Computed values

When Na8Pd4TeS7 in Cm is calculated with r2SCAN with spin-orbit coupling, the r2SCAN spin splitting at the valence band maximum is 230 meV, the linear spin-splitting coefficient at the valence band maximum (r2SCAN) is 1.56 eV Å, the Rashba contribution to the spin texture at the valence band edge (r2SCAN) is 50 %, the r2SCAN share of the spin texture along one axis near the VBM is 100 % and the overall single-axis fraction of the VBM spin texture (r2SCAN) is 100 %.